Calculations on gaseous Y(NH2)(NEtMe)2 (name: amidobis(ethylmethylamido)yttrium) with PBE0-D3(BJ)//ωB97X-D3(BJ) (remark: not checked against measurements) yield a vertical ionisation energy (VIE) of 6.93 eV, an IP_ad (cation rearranges during geometry optimization) of 6.57 eV, an EA_adiab of 0.40 eV and a vertical detachment energy of the anion of 0.67 eV.
Calculations on the reaction SiHCl3* → SiCl3* + H* on Si-terminated Mo3Si(110) precovered with 3.0 CO per nm² (1.35 nm² cell) with rev-vdW-DF2 (remark: this method missed its lab check on clean surfaces' barriers) yield a barrier height from the adsorbed reactant to the transition state of 0.09 eV.
With transition-state theory on r2SCAN+rVV10, we obtain for the reaction NH3(g) → NH2* + H* (dissociative adsorption; NH2 goes to the B atom and H to the N atom) at two bonded surface atoms (bare B and bare N) on clean GaN(10-10) (1.32 nm² cell) (remark: this method missed its lab check on barriers; a higher saddle may lie on the way) a log10(rate/s⁻¹) per free site from the gas at 1 Torr, 700 °C of 2.1, a log10(rate/s⁻¹) per free site from the gas at 1 Torr, 900 °C of 2.2 and a log10(rate/s⁻¹) per free site from the gas at 1 Torr, 1100 °C of 2.3.
With rev-vdW-DF2, we obtain for the transition state for diffusion of O into the Ru(0001) surface (the most weakly bound atom of an adsorbed layer of 10.5 O atoms/nm² (6 per cell), with the others left on the surface, between its most stable site on the surface and that up to 2.15 Å deep) a maximum host displacement Δr_max due to all O atoms in the cell of 1.38 Å and an O-induced host strain energy (supercell total for all O atoms) of 3.61 eV.
Calculations on H elimination from adsorbed SiHCl3 to adsorbed SiCl3 on Si-terminated PtSi(011) (lattice axes b < a < c) carrying 17.7 Pt/nm² (1.58 nm² cell) with r2SCAN+rVV10//rev-vdW-DF2 (remark: the same calculation in rev-vdW-DF2 missed its lab check on clean surfaces' barriers; the clean surface was searched harder than the layer; the saddle is mainly another motion than the bond's breaking; it binds differently on the clean surface) yield a change in apparent activation energy relative to the clean surface, both measured from the gas phase of -0.68 eV.
Calculations on an O atom (neighbours Zn at 1.94 Å (which has 4 O), Zn at 1.96 Å (4 O), Zn at 1.97 Å (4 O), In at 2.36 Å (6 O)) in amorphous 1:3:6 indium-gallium-zinc oxide (defect-free, quenched sample 8, 1 eV broadening, energy scale calibrated to ZnO's measured peak) with r2SCAN with a full core hole (remark: not checked against measurements; a learned potential made the glass) yield an O K-edge σ_abs at peak 1 of 4 of 1.05 Mb, an O K-edge absorption cross section at the 2nd of 4 peaks of 1.09 Mb, a photoabsorption cross-section σ at the 3rd of 4 O K-edge peaks of 0.67 Mb and an O K-edge XAS peak cross-section (peak 4 of 4) of 0.56 Mb.
With DD-PBE0 on HSE06 geometries, we obtain for the point defect Co_B in c-boron nitride (charge 0, spin 1, about Cs symmetry, nucleus: N with 3 B at 1.51 to 1.53 Å and 1 Co at 1.79 Å, 1.79 Å from the atom with the most spin) a ¹⁴N isotropic hyperfine coupling constant of 4.47 MHz, a ¹⁴N anisotropic hyperfine constant b (A∥ = a + 2b) of 3.06 MHz, a ¹⁴N nuclear quadrupole coupling constant of -1.27 MHz and a Voronoi spin population of the atom of 0.101 electrons.
Calculations on F adsorbed on clean HfN(100), coverage 7.4 nm⁻² (0.81 nm² cell) with rev-vdW-DF2//r2SCAN+rVV10 (remark: r2SCAN+rVV10's magnetism here may be an artefact) yield a work function Φ of 6.23 eV and a work function change relative to the unmodified surface of 3.39 eV.
With HSE06, we obtain for an O vacancy near the interface of Al2O3 on In-terminated InAs(001) (0.4 Å into the amorphous Al2O3 from interface 1, the upper cation-terminated (001) face of InAs against Al2O3, total charge 0, reaction: the O vacancy + H2 → 2 H on its cations) (remark: one path at one site in one model; the H2 is bound to the site; an end point may not be fully relaxed; may include a change elsewhere in the stack; the reactants have a lower arrangement; not checked against measurements) an energy change from the isolated neutral site and gaseous H2 to the initial state of 0.51 eV.
With r2SCAN ΔSCF on r2SCAN+rVV10 geometries, we obtain for a surface O atom (bonded to 2 Al, and to W of the adsorbate; 0.1 Å below the adsorbate-free surface's top heavy atom) beside reacted WF6 (split into F5W (on Al and O) and F (on Al)) on clean amorphous Al2O3 surface (coverage 0.90 per nm²) (remark: its lab check passed, but had no case like this; one small patch, and a learned potential made the glass; other products may be lower) an O 1s BE (vs. E_vac of the adsorbate-free surface, one-point calibration to experiment) of 538.01 eV, an O 1s BE shift from the substrate signal of 1.14 eV, an initial-state term of ΔE_B(O 1s) relative to the substrate line of 1.66 eV and a core-hole screening contribution to the O 1s BE shift relative to the substrate signal of -0.52 eV.
With HSE06, we obtain for the Ge_Ga–Mn_Ga center in α-gallium(III) nitride (in its lowest form at each charge) (remark: not checked against measurements) a defect relaxation volume for q = 0 of 2.9 Å3, a biaxial strain coefficient of the formation energy, (001) plane, tensile strain positive, charge state q = 0 of -62 meV/%, a strain sensitivity of the defect formation energy under [100] uniaxial tensile stress, signed minimum over orientations (q = 0) of -29 meV/% and a highest slope of formation energy vs. tensile strain among defect orientations, uniaxial stress along [100], charge 0 of -17 meV/%.
With DD-RSH-CAM, we obtain for Ir on B's site in zinc-blende BP (F-43m) a nearest-neighbour Ir–P distance, charge state +2 of 2.18 Å, a distance of the Ir atom from the lattice site, charge +2 of 0.08 Å, a nearest-neighbour Ir–P distance, charge state 0 of 2.15 Å, a distance of the Ir atom from the lattice site, charge 0 of 0.28 Å, a nearest-neighbour Ir–P distance, charge state -1 of 2.17 Å and a distance of the Ir atom from the lattice site, charge -1 of 0.28 Å.
With TASK on r2SCAN geometries, we obtain for MgZnO2 (Pmc21) with 12.5% of the Zn sites occupied by Al (2.6×10²¹ cm⁻³) (ordered alloy, periodic array of neutral dopants, at the undoped r2SCAN lattice, no spin-orbit coupling) (remark: not checked against measurements) a calculated undoped host band gap of 3.776 eV.
With PBEsol ΔSCF on r2SCAN+rVV10 geometries, we obtain for a C atom (in C5H9O2; bonded to 3 H and C; one of 3 alike) of reacted tBuCOOH (split into C5H9O2 (on Hf) and H (on O)) on hydroxylated monoclinic HfO2(-111), with 2.3 terminal OH and 2.3 bridging OH per nm² (coverage 0.76 per nm²) (remark: not checked against measurements; other products may be lower) a core-level C 1s binding-energy shift (relative to C bonded to 3 H and C in gaseous tBuCOOH, a mean over 3 such atoms) of -0.65 eV.
Calculations on a wurtzite-structured AlN(0001) thin film with ruthenium (0001) top and bottom electrodes shorted together (8 cation planes thick, hcp Ru strained to fit the film, abrupt single-domain model, with 1 N added for each outermost cation at its top interface, polarized away from the top interface) with LDA on r2SCAN+rVV10 geometries (remark: not checked against measurements) yield an E_z in the film (+z along the out-of-plane polarization) of -0.4 MV/cm.
With optB88-vdW//rev-vdW-DF2, we obtain for CH2NH2* dissociation to CH2NH* + H* on the Ti5Si3(0001) surface exposing both Si and Ti (remark: not checked against measurements; the program warned about an electronic state) a ΔE_rxn (species adsorbed separately) of -0.92 eV.
With r2SCAN, we obtain for a Ga atom (bonded to 5 O; 3.55 Å from the defect) at an O vacancy holding one H (charge -1; as H on metal; the missing O was bonded to 2 In and 2 Ga; nearest metals In at 1.6 Å, In at 2.1 Å, Ga at 2.2 Å, Ga at 2.3 Å and Zn at 3.4 Å) in amorphous 2:3:1 indium-gallium-zinc oxide (remark: not checked against measurements; a learned potential made the glass; metals trap two of the electrons, and in HSE06 such forms are almost never as stable as charge +1; without the cell's charged background, about 0.2 eV higher per unit of positive charge; with the core hole its sign may differ) an initial-state Ga 1s core-level binding energy shift relative to the Ga average in the defect-free film of 0.10 eV and an initial-state Ga 1s core-level shift (CLS) from the same atom's binding energy in the pristine structure of 0.01 eV.
With HSE06+D3(BJ)//r2SCAN+rVV10, we obtain for a cluster of 6 Al atoms on a MoTe2 monolayer (unreacted with the surface) (remark: the same calculation in r2SCAN+rVV10 missed its lab check) a ΔE(upright or heaped − flat-lying) of -0.40 eV.
With r2SCAN, we obtain for a freestanding 1.13 nm thick membrane with (101) surface orientation, made of ditungsten nitride (W2N) (I41/amd) (18 atomic layers, both faces W-terminated and cut 0.94 Å above the next N/W layer) (remark: magnetic here, unlike the bulk, perhaps spuriously) a relaxed interlayer spacing d_1,2 (layers numbered from the top) of 0.690 Å, a relaxed interlayer spacing d_2,3 (layers numbered from the top, negative as they have exchanged places) of -0.112 Å and a relaxed interlayer spacing d_3,4 (layers numbered from the top) of 1.092 Å.
With r2SCAN, we obtain for W on Ga's site in zinc-blende GaAs (F-43m) (neutral, 1 unpaired electron) a W-As bond length (4 nearest As atoms) of 2.44 Å.
Calculations on the point defect Ru_Zn in ordered Mg0.125Zn0.875Se (F-43m) (an ordered alloy, on the 4b site with 4 Se neighbours at a mean 2.47 Å) with r2SCAN (remark: the spin is unsure) yield an unpaired-spin count for q = +2 of 0.0, an unpaired-spin count for q = +1 of 1, an unpaired-spin count for q = -1 of 3, a Ru local moment for q = +1 (PAW sphere) of 0.72 Bohr magnetons and a Ru local moment for q = -1 (PAW sphere) of 2.28 Bohr magnetons.
Calculations on an In atom (with a share of the trapped electrons; neighbours O at 2.08, 2.23, 2.41 and 2.45 Å; nearest metal Ga at 2.70 Å; 1.87 Å from the defect) at an O vacancy (charge 0; the missing O was bonded to 1 In and 2 Ga; nearest metals Ga at 1.5 Å, In at 1.9 Å, Ga at 2.4 Å, In at 3.2 Å and Ga at 3.6 Å) in indium gallium oxide (amorphous, 1 In per 2 Ga) with LAK ΔSCF on r2SCAN geometries (remark: not checked against measurements; a learned potential made the glass) yield an In 3d binding energy relative to the average for indium in the defect-free film of -0.03 eV.
Calculations on the point defect Mo_Cd in sphalerite-type cadmium telluride (net spin 2 μB at charge +2 and 3 μB at charge +1) with HISS yield a configuration coordinate displacement ΔQ for the +2/+1 transition of 6.20 amu^½ Å and a max. atomic displacement, +2/+1 of 0.24 Å.
With PBEsol, we obtain for beryllium and tin co-doped AlN, rocksalt phase, at 4.17% and 4.17% of the cation sites, respectively (stress-free, one quasi-random Al44Be2Sn2N48 cell) (remark: not checked against measurements) a lattice parameter a of 4.071 Å.